Task: estimate the PBEsol result for orthorhombic BNZr<sub>4</sub> (Imma, No. 74) (face: (1 1 0)).
Answer: surface energy of the lowest termination of (110) 1.82 J/m² and work function of the lowest termination of (110) 3.67 eV